Computed values

Sr2InBi5 (Cmmm) by PET-MAD-S 1.6 (machine-learned potential) → E_f -0.49 eV per atom
Co4AgNiAl2 (Cmmm) by MACE-MPA-0 (machine-learned potential) → E_f -0.07 eV per atom
RbCrSe2O8 (P-3) by vdW-DF2 → E_f -1.26 eV per atom
Mn6S3SeTe2 (Cm) by DFT (LDA) (remark: doubtful: it includes the strain energy of another functional's geometry) → E_f 0.08 eV per atom
Zr8Fe3Pt (C222) by DFT-r2SCAN → E_f -0.18 eV per atom
ZnCrF6 (R-3) by r²SCAN+rVV10 → E_f -2.72 eV per atom
CsH3Cu2S2O10 (C2/m) by SevenNet-0 (machine-learned potential) → E_f -1.24 eV per atom
V2MoSe8 (Cmm2) by DFT-r2SCAN → E_f -0.31 eV per atom